an a-Al2Si2O7/Ge gate stack was studied in r²SCAN with hybrid band edges (remark: a learned potential made the glass; this method failed its lab check), where its electron barrier height equals 4.314 eV and its hole barrier height equals 3.623 eV.
Within r²SCAN+rVV10 with HSE06 band edges, a B2 YbIn (110)/rhombohedral LaAlO3 (11-20) stack (remark: this method failed a lab check: a barrier's change between two metals on one substrate) is found to have an n-type Schottky barrier height of 0.74 eV and a p-type Schottky barrier height of 4.51 eV.
the β-Ga2O3 (001)/Ni2Ga3 interface was studied in r²SCAN with HSE06 band edges (remark: this method failed its lab check), where its n-type Schottky barrier height equals 0.75 eV and its p-type Schottky barrier height equals 3.44 eV.
the GaN (0001)/WGe2 interface was studied in r²SCAN with HSE06 band edges (remark: this method failed its lab check), where its n-type Schottky barrier height equals 1.17 eV and its p-type Schottky barrier height equals 1.98 eV.
the diamond (100)/Ni3B interface was studied in r²SCAN with HSE06 band edges (remark: this method failed its lab check), where its n-type Schottky barrier height equals 4.35 eV and its p-type Schottky barrier height equals 0.95 eV.
a Sn (100) coating on BaWO4 (001) (scheelite structure) was studied in r²SCAN+rVV10 with HSE06 band edges, where its n-type Schottky barrier height equals 2.39 eV.
Fd-3m ZrMo2(110) on P-4m2 HgCdTe2(100) [zincblende (110)] was studied in r²SCAN+rVV10 with HSE06 band edges (remark: this method failed a lab check: a barrier's change between two metals on one substrate), where its n-type Schottky barrier height equals -0.41 eV and its p-type Schottky barrier height equals 0.84 eV.
Within r²SCAN+rVV10 with HSE06 band edges, a tetragonal Ti4O5 (101)/hexagonal MoSe2 (0001) stack (remark: this method failed a lab check: a barrier's change between two metals on one substrate) is found to have an n-type Schottky barrier height of 0.60 eV and a p-type Schottky barrier height of 0.80 eV.
Within r²SCAN with HSE06 band edges, the SiGe (110)/HfRh3 interface (remark: this method failed its lab check) is found to have an n-type Schottky barrier height of 0.72 eV and a p-type Schottky barrier height of 0.31 eV.
Pmmn Cu3Al(001) on Pnma MoO3(100) was studied in r²SCAN+rVV10 with HSE06 band edges (remark: this method failed a lab check: a barrier's change between two metals on one substrate), where its n-type Schottky barrier height equals 0.20 eV and its p-type Schottky barrier height equals 3.00 eV.
Within r²SCAN+rVV10 with HSE06 band edges, an orthorhombic VB (010)/bixbyite Gd2O3 (110) stack (remark: this method failed a lab check: a barrier's change between two metals on one substrate; 4f levels left out) is found to have an n-type Schottky barrier height of 1.11 eV and a p-type Schottky barrier height of 4.29 eV.
a cubic AuZn (110)/monoclinic HfSe3 (001) stack was studied in r²SCAN+rVV10 with HSE06 band edges (remark: this method failed a lab check: a barrier's change between two metals on one substrate), where its n-type Schottky barrier height equals 0.20 eV and its p-type Schottky barrier height equals 0.62 eV.